Calculated properties

tetragonal Sr4Mg5La(101) in P4/mmm, 12.0 Å film / DFT-HSE06 (remark: doubtful: it includes the strain energy of another functional's geometry) / surface energy γ 0.65 J/m2
tetragonal Co4ZnGa3(110) in P4/mmm, 8.0 Å film / HISS (remark: doubtful: it includes the strain energy of another functional's geometry) / surface energy γ -0.48 J/m2
orthorhombic Nb2W2Mo(110) in Fmm2, 6.5 Å film / AM05 (remark: doubtful: it includes the strain energy of another functional's geometry) / surface energy γ 3.52 J/m2
monoclinic K2HgCl4(010) in C2/m, 8.3 Å film / DFT-HSE06 / surface energy γ 0.10 J/m2
monoclinic TaNi4Ga(100) in C2/m, 4.2 Å film / MACE-MPA-0 (machine-learned potential) / surface energy γ 1.74 J/m2
tetragonal TlInF3(100) in I4/mmm, 8.6 Å film / SevenNet-l3i5 (machine-learned potential) / surface energy γ 0.15 J/m2
ScZrRuCo in F-43m, (110) surface, 4.5 Å film / BEEF-vdW (remark: doubtful: it includes the strain energy of another functional's geometry) / surface energy γ 1.81 J/m2
CsAuSe2S in C2/c, (001) surface, 7.0 Å film / DFT-HSE06 / surface energy γ 0.06 J/m2